DFT results

pristine TiN(100), surface Ti atom (bonded to 5 N, and to Al of the adsorbate; 0.1 Å below the adsorbate-free surface's top heavy atom) beside the adsorbed product of the step AlEt3 → AlEt2* + Et*, at a coverage of 0.86/nm² by RPBE ΔSCF on r2SCAN+rVV10 geometries (remark: its lab check passed, but had no case like this; its calibration, in a metal, may not carry over; the product may have lower forms) → Ti 2p3/2 binding energy (referenced to the Fermi level, calibrated to one measured line) 454.62 eV
anatase TiO2(001) hydroxylated to 4.7 terminal OH groups/nm², surface Ti atom (bonded to 5 O, and to Cl of the adsorbate; 1.6 Å below the adsorbate-free surface's top heavy atom; one of 3 alike) beside intact adsorbed HfCl4, at a coverage of 0.78/nm² by PBEsol ΔSCF on r2SCAN+rVV10 geometries (remark: its lab check passed, but had no case like this; the real surface's full reconstruction is left out; its calibration, in a metal, may not carry over; less sure for a transition metal in a compound) → Ti 2p3/2 BE (vs. E_vac of the adsorbate-free surface, one-point calibration to experiment) 462.86 eV